DFT results

Ru5Co3 (space group Im-3m) was studied in HSE06 (remark: doubtful), where its net spin moment equals 2.0 μB/atom.

Within PBEsol, BaSr5ZrO8 (space group Immm) is found to have a conduction-band effective mass of 0.65 m_0.

Within HSE06, Ba₃MgTa₂S₉ (space group P-3m1, #164) is found to have a volume of 24 Å³ per atom.

Within r2SCAN, InMnVBr₆ (space group P312, #149) is found to have an average DOS within approximately ±0.2 eV of the Fermi level of 0.393 states/eV per atom, a spin polarization P close to the Fermi level of 86.31 % and a largest local magnetic moment (spin contribution) of 4.456 μ_B.